Zr5TiN6 [C2/m], +1.5% uniaxial strain along [001]; PET-OMat-S (machine-learned potential); volume 12 Å³ per atom
MgHg2Zn2S5 [Imm2]; DFT-PBE; volume 23 Å³ per atom
ordered Rb0.5Na0.5O4Br [R3m]; PBE0@PBE; computed smallest direct gap 5.058 eV
Zr2NbAl9 [C2/m]; DFT-r2SCAN; density 4.262 g/cm³; mean distance to the nearest neighbour 2.738 Å; lattice constant a 14.13 Å; lattice constant b 5.514 Å; lattice constant c 5.218 Å; β of the conventional cell 96.84 °
Sc2GaN3 [I4/mmm]; DFT-PBE; volume 11 Å³ per atom
TiTa8AlC6 [P-6m2]; DFT-PBEsol; formation energy -0.6 eV per atom
CrNbAs2Cl2 [P-6m2]; DFT (LDA); density of states within about 0.4 eV of the Fermi level 0.397 states/eV per atom
ordered CdSe0.75Te0.25 [Cm]; HSEsol; computed band gap 1.3 eV